| compound | symmetry | method | remark | ΔEf [eV atom⁻¹] |
|---|---|---|---|---|
| monoclinic Al2Si2AsP | Cm | GGA-PBEsol | - | -0.28 |
| HfAu2Al | Fm-3m | HSE | doubtful: it includes the strain energy of another functional's geometry | -0.53 |
| NbAlN2 | P3m1 | rVV10 | - | -0.98 |
| monoclinic ScZnAgSe3 | Cm | MACE-MPA-0 (machine-learned potential) | - | -0.87 |
| hexagonal IrB | P63/mmc | PET-OMat-S (machine-learned potential) | - | -0.16 |
| InGeS3 | P-31m | rVV10 | - | -0.53 |
| cubic InCuPtTi | F-43m | AM05 | - | -0.48 |
| cubic AlY3N | Pm-3m | HSE | doubtful: it includes the strain energy of another functional's geometry | -1.06 |
| orthorhombic CdMg2Te3 | Cmc21 | HSE | - | -0.88 |
| rhombohedral Ta2Ba3O8 | R-3m | mBEEF | doubtful: it includes the strain energy of another functional's geometry | -3.29 |
| trigonal VMnInH6 | P312 | GGA-PBEsol | - | 0.12 |
| CaSr2As2 | P-3m1 | r²SCAN | - | -1.30 |
| hexagonal WMo5H6 | P-62m | RPA@r2SCAN | - | 0.08 |
| rhombohedral AuBaH3 | R3m | RPA@r2SCAN | - | -0.32 |
| tetragonal Au2Mo3 | I4/mmm | GGA-PBEsol | - | 0.16 |
| rhombohedral Hg5S2SeTe2 | R3m | HSE | - | -0.24 |
| hexagonal HgKRbP | P63mc | PET-OMat-S (machine-learned potential) | - | -0.14 |
| hexagonal Zr2YB6 | P6/mmm | optB88-vdW | doubtful: it includes the strain energy of another functional's geometry | -0.88 |
| orthorhombic SnGeO4 | Cmmm | GGA-PBEsol | - | -1.70 |
| hexagonal Hf2ZrB6 | P6/mmm | LDA | - | -1.10 |
| trigonal CuAcSO6 | P312 | HSE | - | -1.53 |
| monoclinic HgIn2Te2 | P21/m | PET-OMat-S (machine-learned potential) | - | -0.22 |
| tetragonal ZnLiPO4 | I-4 | RPA@r2SCAN | - | -2.34 |
| hexagonal Zr4O2SbS | P-6m2 | SevenNet-0 (machine-learned potential) | - | -1.57 |